hexagonal YCuSn (space group P63mc) | r2SCAN+rVV10 | net spin moment: 0.00 μB per atom
film of orthorhombic PbBr2(101) on cubic CdTe(110) | r2SCAN+rVV10 with HSE06 band edges | E_v(PbBr2) - E_v(CdTe): -2.17 eV | E_c(PbBr2) - E_c(CdTe): 0.0499 eV
Rh(001) on Y2O3(110) (bixbyite structure) | r2SCAN+rVV10 with HSE06 band edges | φ_Bn: 2.59 eV
L12 VRh3(100)/tetragonal ZrO2(001) Schottky contact | r2SCAN+rVV10 with HSE06 band edges (remark: this method failed a lab check: a barrier's change between two metals on one substrate) | φ_Bn: 1.70 eV | φ_Bp: 3.99 eV
rhombohedral SrSn2As2(0001)/rhombohedral BaSnF6(11-20) Schottky contact | r2SCAN+rVV10 with HSE06 band edges (remark: this method failed a lab check: a barrier's change between two metals on one substrate) | φ_Bn: 0.409 eV | φ_Bp: 7.34 eV
cubic NaBr(100)/orthorhombic Ag2GeS3(110) | r2SCAN+rVV10 | W_sep: 0.216 J m⁻² | closest atomic contact across the interface: 2.59 angstrom | interface dipole: -0.852 eV
rhombohedral PdCoO2(0001)/cubic ZnS(111)B Schottky contact, coincidence cell 2 | r2SCAN+rVV10 with HSE06 band edges (remark: this method failed a lab check: a barrier's change between two metals on one substrate) | φ_Bn: 1.78 eV | φ_Bp: 1.62 eV
cubic RbF(100)/rhombohedral RbTmS2(10-11) | r2SCAN+rVV10 | W_sep: 0.249 J m⁻² | closest atomic contact across the interface: 2.61 angstrom | interface dipole: 0.149 eV
orthorhombic ScAlN2(100) [wurtzite (11-20)]/cubic InSb(110) | r2SCAN+rVV10 | W_sep: 0.807 J m⁻² | closest atomic contact across the interface: 2.11 angstrom | interface dipole: -2.28 eV
fcc Ag(111)/zinc-blende AlSb(111)B Schottky contact, coincidence cell 2 | r2SCAN+rVV10 with HSE06 band edges (remark: this method failed a lab check: a barrier's change between two metals on one substrate) | φ_Bn: 0.699 eV | φ_Bp: 0.855 eV
orthorhombic Zr9Te8 (space group Imm2) | r2SCAN | E_form: -0.94 eV per atom
film of cubic YNiBi(110) on half-Heusler YPtSb(110), coincidence cell 3 | r2SCAN+rVV10 with HSE06 band edges | E_v(YNiBi) - E_v(YPtSb): -0.250 eV | E_c(YNiBi) - E_c(YPtSb): -0.674 eV
(0 4 1) orthorhombic ZrNi3Be2 surface (space group Cmmm), NSP calculation | LDA | work function: 4.37 eV
fcc Au(111)/hexagonal Sr3GaN3(0001) | r2SCAN+rVV10 (remark: this method failed a lab check: work of separation) | W_sep: 1.32 J m⁻²
cubic CeO2(111)/hexagonal BN(0001) | r2SCAN+rVV10 | W_sep: 0.365 J m⁻² | closest atomic contact across the interface: 1.56 angstrom | interface dipole: -0.674 eV
tetragonal YSi2(101)/hexagonal AlN(10-10) Schottky contact | r2SCAN+rVV10 with HSE06 band edges (remark: this method failed a lab check: a barrier's change between two metals on one substrate) | φ_Bn: 2.22 eV | φ_Bp: 3.43 eV
tetragonal Mn3Fe2CoNi3 (space group P4mm) | r2SCAN | net spin moment: 2.39 μB per atom
film of antifluorite Mg2Si(111) on cubic BaF2(111) | r2SCAN+rVV10 with HSE06 band edges | E_v(Mg2Si) - E_v(BaF2): 7.28 eV | E_c(Mg2Si) - E_c(BaF2): -1.02 eV
hcp Tl(10-10)/monoclinic ZrSe3(001) Schottky contact | r2SCAN+rVV10 with HSE06 band edges (remark: this method failed a lab check: a barrier's change between two metals on one substrate) | φ_Bn: 0.407 eV | φ_Bp: 0.540 eV
InGaAs (In content 50%)/In0.9375Ga0.0625As0.5P0.5 heterostructure on a (001) InP substrate | HSE06 + spin-orbit coupling | E_c(In0.9375Ga0.0625As0.5P0.5) - E_c(In0.5Ga0.5As): 0.0610 eV | E_v(In0.5Ga0.5As) - E_v(In0.9375Ga0.0625As0.5P0.5): 0.142 eV | calculated band gap E_g of In0.5Ga0.5As: 0.652 eV | calculated band gap E_g of In0.9375Ga0.0625As0.5P0.5: 0.854 eV
pyrite-type PdSb2(100)/rock-salt KH(100) | r2SCAN+rVV10 | closest atomic contact across the interface: 3.50 angstrom | interface dipole: 1.15 eV
cubic InAs(100)/orthorhombic BiInO3(110), coincidence cell 2 | r2SCAN+rVV10 | W_sep: 1.11 J m⁻² | closest atomic contact across the interface: 2.11 angstrom | interface dipole: 0.490 eV
tetragonal Mg2Pd8P (space group P4/mmm) | r2SCAN | modulus of rigidity: 52 GPa | elastic modulus: 139 GPa
film of cubic MgAl2O4(100) on cubic SiGe(110), coincidence cell 2 | r2SCAN+rVV10 with HSE06 band edges | E_v(MgAl2O4) - E_v(SiGe): -4.73 eV | E_c(MgAl2O4) - E_c(SiGe): 1.54 eV
film of cubic CaS(100) on cubic CdS(100), coincidence cell 2 | r2SCAN+rVV10 with HSE06 band edges | E_v(CaS) - E_v(CdS): -0.367 eV | E_c(CaS) - E_c(CdS): 0.919 eV
cubic PbTe(100)/rhombohedral Y6WO12(11-20) | r2SCAN+rVV10 | W_sep: 0.733 J m⁻² | closest atomic contact across the interface: 2.38 angstrom | interface dipole: 1.86 eV
P-3m1 Ti2O(0001) on P63/mmc C(0001), fit 2 | r2SCAN+rVV10 | W_sep: 2.36 J m⁻² | closest atomic contact across the interface: 2.20 angstrom | Φ(Ti2O) − Φ(C): 0.536 eV
(1 1 0) orthorhombic TmNi2RuBe2 surface (space group Cmmm), NSP calculation | LDA | γ_surf: 2.48 J m⁻²
hexagonal Nb3Se4(10-10)/trirutile MgSb2O6(001) | r2SCAN+rVV10 | closest atomic contact across the interface: 1.78 angstrom | interface dipole: -1.94 eV
Pm-3m KMnF3(100) on Pnma CsPbBr3(010) | r2SCAN+rVV10 with HSE06 band edges | E_v(KMnF3) - E_v(CsPbBr3): -0.887 eV | E_c(KMnF3) - E_c(CsPbBr3): 2.52 eV
PbHg3CdZn4Sn3O16 (space group P2) | HSE06 | min[E_CB2(k) − E_CB1(k)] for k near the CBM (HSE06, up to 5 eV): 2.55 eV
bcc Cr(110)/SiC(110) (F-43m) | r2SCAN+rVV10 | closest atomic contact across the interface: 2.15 angstrom | interface dipole: -0.463 eV